According to RPBE on r²SCAN+rVV10 geometries, lone scandium adatom on suspended monolayer 1H-MoTe2 with a molybdenum monovacancy (remark: not checked against measurements; a trap on the path costs more to leave; leaving the opening costs more) has a permeation barrier across the sheet, referenced to the landing site of 0.23 eV.
According to RPBE-D3(0) on r²SCAN+rVV10 geometries, a single F atom on free-standing graphene with a 5-7-7-5 (Stone-Wales) defect (remark: r2SCAN+rVV10 missed the one such barrier measured; bonds of the sheet break open; the atom probably desorbs more easily than it passes; partly strain, at r2SCAN+rVV10's lattice constant) has an activation energy for crossing the sheet from the site where it lands of 5.85 eV.
According to rev-vdW-DF2 on r²SCAN+rVV10 geometries, one P atom on free-standing monolayer h-BN with an O-substituted single B vacancy (its 3 rim atoms replaced by O) (remark: r2SCAN+rVV10 missed the one such barrier measured; bonds of the sheet break open; the atom probably desorbs more easily than it passes; assumes that the spin changes freely; partly strain, at r2SCAN+rVV10's lattice constant) has an activation energy for crossing the sheet from the site where it lands of 1.94 eV.
At the RPBE on r²SCAN+rVV10 geometries level, one strontium atom on an unsupported 1H-MoS2 monolayer with two neighbouring columns of sulfur removed (remark: not checked against measurements; assumes that the spin changes freely) shows a permeation barrier across the sheet, referenced to the landing site of 5.10 eV.
According to RPBE on r²SCAN+rVV10 geometries, one Ta atom on free-standing intact monolayer h-BN under 4% biaxial tension (remark: not checked against measurements; assumes that the spin changes freely) has a permeation barrier across the sheet, referenced to the landing site of 2.94 eV.
According to RPBE-D3(0) on r²SCAN+rVV10 geometries, atomic hydrogen (one atom) on a freestanding monolayer h-BN nanosheet with a single B-site vacancy (remark: r2SCAN+rVV10 missed the one such barrier measured; the top is no saddle, but the path's highest minimum; only between two bound sites, not for getting free; leaving the opening costs more; partly strain, at r2SCAN+rVV10's lattice constant) has an activation energy for crossing the sheet from the site where it lands of 0.00 eV.
At the rev-vdW-DF2 on r²SCAN+rVV10 geometries level, one Cl atom on free-standing h-BN monolayer with a four-atom pore (one N plus its three neighbours removed) lined by 6 substitutional O (remark: r2SCAN+rVV10 missed the one such barrier measured; a trap on the path costs more to leave; the atom probably desorbs more easily than it passes; partly strain, at r2SCAN+rVV10's lattice constant) shows an activation energy for crossing the sheet from the site where it lands of 1.24 eV.
According to HSE06+rVV10 on r²SCAN+rVV10 geometries, lone cesium adatom on suspended monolayer 1H-MoSe2 with a molybdenum monovacancy (remark: not checked against measurements; assumes that the spin changes freely) has a permeation barrier across the sheet, referenced to the landing site of 4.28 eV.
According to RPBE on r²SCAN+rVV10 geometries, one Zr atom on a perfect InSe monolayer without a substrate (remark: not checked against measurements; may not be converged; a trap on the path costs more to leave; the highest hop lies on one face, not in the crossing; this method shows no barrier at that structure) has a permeation barrier across the sheet, referenced to the landing site of -0.11 eV.
According to RPBE on r²SCAN+rVV10 geometries, a single Li atom on unsupported pristine trigonal-prismatic (1H) monolayer MoS2 at 6% equibiaxial tensile strain (remark: not checked against measurements; assumes that the spin changes freely) has a permeation barrier across the sheet, referenced to the landing site of 3.10 eV.
According to HSE06+rVV10 on r²SCAN+rVV10 geometries, lone antimony adatom on suspended monolayer 1H-MoTe2 with a molybdenum monovacancy (remark: not checked against measurements; a trap on the path costs more to leave; leaving the opening costs more) has a permeation barrier across the sheet, referenced to the landing site of 0.85 eV.
According to r²SCAN+rVV10, one Pb atom on free-standing monolayer GaS with one S vacancy in the upper face (remark: not checked against measurements; assumes that the spin changes freely) has an Ea for penetration of the sheet from above, from the landing site of 3.29 eV and a crossing barrier from the lower face to the upper face, with the landed adatom as initial state of 1.96 eV.
At the HSE06+rVV10 on r²SCAN+rVV10 geometries level, one Ca atom on a free-standing octahedral (1T) PtSe2 monolayer missing one Se atom from its upper face (remark: not checked against measurements) shows an Ea for penetration of the sheet from above, from the landing site of 2.48 eV and a crossing barrier from the lower face to the upper face, with the landed adatom as initial state of 2.18 eV.
At the r²SCAN+rVV10 level, one O atom on free-standing graphene with a trivacancy (remark: r2SCAN+rVV10 missed the one such barrier measured; an electronic state is unsure; the atom falls into the opening, which then holds it; a hop in from further out wasn't calculated; leaving the opening costs more) shows an activation energy for crossing the sheet from the site where it lands of 0.00 eV.
At the r²SCAN+rVV10 level, Ga adatom on free-standing 1H-MoSe2 monolayer with a MoSe_3 vacancy cut from the upper face, one Mo removed with three of its Se neighbours (remark: not checked against measurements; a trap on the path costs more to leave; from below, a trap on the path costs more to leave; leaving the opening costs more) shows an Ea for penetration of the sheet from above, from the landing site of 0.18 eV and a crossing barrier from the lower face to the upper face, with the landed adatom as initial state of 0.07 eV.
According to RPBE-D3(0) on r²SCAN+rVV10 geometries, one B atom on a free-standing trigonal-prismatic (1H) MoS2 monolayer with one upper-plane S atom exchanged for O (remark: r2SCAN+rVV10 missed the one such barrier measured; bonds of the sheet break open; a trap on the path costs more to leave; only between two bound sites, not for getting free; partly strain, at r2SCAN+rVV10's lattice constant) has a permeation barrier from above, referenced to the landing site of 1.44 eV and a ΔE‡ for passage from below, landing-site reference of 1.51 eV.
At the HSE06-D3(BJ) on r²SCAN+rVV10 geometries level, one Cl atom on free-standing graphene with a divacancy whose 4 rim atoms each carry one H (remark: r2SCAN+rVV10 missed the one such barrier measured; the atom probably desorbs more easily than it passes; partly strain, at r2SCAN+rVV10's lattice constant) shows an activation energy for crossing the sheet from the site where it lands of 3.97 eV.
At the r²SCAN+rVV10 level, one zinc atom on an unsupported 1H-phase MoTe2 monolayer with one tellurium vacancy on the upper side (remark: not checked against measurements; assumes that the spin changes freely) shows an Ea for penetration of the sheet from above, from the landing site of 2.84 eV and a crossing barrier from the lower face to the upper face, with the landed adatom as initial state of 1.17 eV.
At the r²SCAN+rVV10 level, Nb single atom on defective free-standing 1H-WSe2 monolayer with a seven-atom vacancy (1 W + its 6 Se neighbours) (remark: not checked against measurements; the top is a crossing of two electronic states; the empty opening is metastable; leaving the opening costs more) shows a permeation barrier across the sheet, referenced to the landing site of 0.55 eV.
At the HSE06-D3(BJ) on r²SCAN+rVV10 geometries level, an isolated N atom on unsupported monolayer WS2 (1H phase) with one upper-surface S vacancy (remark: r2SCAN+rVV10 missed the one such barrier measured; a lower path may be missing; the atom probably desorbs more easily than it passes; partly strain, at r2SCAN+rVV10's lattice constant) shows a permeation barrier from above, referenced to the landing site of 7.42 eV and a ΔE‡ for passage from below, landing-site reference of 2.21 eV.
At the RPBE on r²SCAN+rVV10 geometries level, a single Cr atom on unsupported pristine trigonal-prismatic (1H) monolayer MoS2 at 2% equibiaxial tensile strain (remark: not checked against measurements; assumes that the spin changes freely) shows a permeation barrier across the sheet, referenced to the landing site of 1.79 eV.
At the RPBE on r²SCAN+rVV10 geometries level, one Hf atom on free-standing nanoporous graphene with a F-terminated one-ring pore (6 C atoms removed, 6 rim atoms each bonded to one F) (remark: not checked against measurements; a trap on the path costs more to leave) shows a permeation barrier across the sheet, referenced to the landing site of 0.24 eV.
According to rev-vdW-DF2 on r²SCAN+rVV10 geometries, one Sr atom on free-standing monolayer h-BN with a 21.8° tilt boundary of pentagons and heptagons, with N-N bonds (remark: not checked against measurements) has an Ea for penetration of the sheet from above, from the landing site of 4.38 eV and a crossing barrier from the lower face to the upper face, with the landed adatom as initial state of 5.19 eV.
At the r²SCAN+rVV10 level, Re adatom on free-standing single-layer 1T-PtSe2 with a V_Pt monovacancy (remark: not checked against measurements; the top is a crossing of two electronic states; a trap on the path costs more to leave; from below, a trap on the path costs more to leave) shows an Ea for penetration of the sheet from above, from the landing site of 0.09 eV and a crossing barrier from the lower face to the upper face, with the landed adatom as initial state of 3.84 eV.
According to HSE06+rVV10 on r²SCAN+rVV10 geometries, one Pb atom on a free-standing octahedral (1T) HfS2 monolayer missing one S atom from its upper face (remark: not checked against measurements) has an Ea for penetration of the sheet from above, from the landing site of 4.54 eV and a crossing barrier from the lower face to the upper face, with the landed adatom as initial state of 2.99 eV.
At the r²SCAN+rVV10 level, one Br atom on a suspended h-BN monolayer with a B-centred tetravacancy (the B and its three nearest neighbours removed) (remark: r2SCAN+rVV10 missed the one such barrier measured; bonds of the sheet break open) shows an activation energy for crossing the sheet from the site where it lands of 1.54 eV, a TS energy for crossing the sheet (free-atom reference) of -0.23 eV, a through-sheet TS energy relative to ½ Br2 of 0.92 eV and an ETS for crossing the sheet vs an adatom on the pristine sheet of 0.29 eV.
According to r²SCAN+rVV10, one Cd atom on free-standing monolayer 1T-PtSe2 with two Se vacancies, one in each face and as close as they can be (remark: not checked against measurements; leaving the opening costs more) has a permeation barrier across the sheet, referenced to the landing site of 0.97 eV.
According to r²SCAN+rVV10, a single C atom on free-standing graphene with a 5-7-7-5 (Stone-Wales) defect (remark: r2SCAN+rVV10 missed the one such barrier measured; bonds of the sheet break open; a trap on the path costs more to leave; only between two bound sites, not for getting free; leaving the opening costs more; changing places with one of the sheet's atoms may be far easier) has an activation energy for crossing the sheet from the site where it lands of 0.34 eV.
At the HSE06+rVV10 on r²SCAN+rVV10 geometries level, one V atom on free-standing monolayer 1H-MoTe2 with two Te vacancies, one in each face and as close as they can be (remark: not checked against measurements; leaving the opening costs more) shows a permeation barrier across the sheet, referenced to the landing site of 0.60 eV.
According to rev-vdW-DF2 on r²SCAN+rVV10 geometries, one Pb atom on free-standing monolayer 1H-WSe2 with two neighbouring empty Se columns (remark: not checked against measurements; leaving the opening costs more) has a permeation barrier across the sheet, referenced to the landing site of 2.28 eV.
According to RPBE on r²SCAN+rVV10 geometries, one Ga atom on free-standing monolayer 1T-PtSe2 with two Se vacancies, one in each face and as close as they can be (remark: not checked against measurements; leaving the opening costs more) has a permeation barrier across the sheet, referenced to the landing site of 0.86 eV.
According to r²SCAN+rVV10, one Cd atom on free-standing monolayer 1H-MoSe2 with two Se vacancies, one in each face and as close as they can be (remark: not checked against measurements; assumes that the spin changes freely) has a permeation barrier across the sheet, referenced to the landing site of 2.03 eV.